Computed values

- HCl/graphene (one molecule, free-standing sheet, one C6 ring missing, 6 rim C replaced by O), in its physisorption well: r2SCAN+rVV10 Cl-H bond length in the molecule 1.280 Å, maximal single-atom displacement in the host sheet 0.02 Å, total m_spin 0.00 μB
- pristine freestanding hexagonal SiO₂ bilayer with one HCl molecule on it, at the transition state for passing through: r2SCAN+rVV10 Cl-H bond length in the molecule 1.279 Å, hole enlargement (displacement away from the guest in the sheet plane, averaged over the nearest atoms) 0.08 Å, maximal single-atom displacement in the host sheet 0.15 Å, distortion energy of the sheet 0.33 eV, total m_spin 0.00 μB